We ran r²SCAN on Ni on the Al site at the (101)[010] symmetric tilt grain boundary in θ-CuAl₂ (most stable site, one solute atom per 0.92 nm²) (remark: a lower structure of the clean boundary exists) and found that its distance from the Ni solute to the nearest Al atom is 2.37 Å, its distance from the Ni solute to the nearest Cu atom is 2.51 Å, its Bader charge of the Ni solute is -2.05 e and its Voronoi volume of the Ni solute is 12.8 Å³.